| formula | system | functional | linear expansion coefficient α at room temperature from uMLIP molecular dynamics [ppm/K] |
|---|---|---|---|
| B32 CdLi | temperature: 600 | PET-MAD, by classical dynamics at 300 K | 31.2 |
| Heusler GaNbNi2 | temperature: 1600 | PET-MAD, by classical dynamics at 300 K | 13.3 |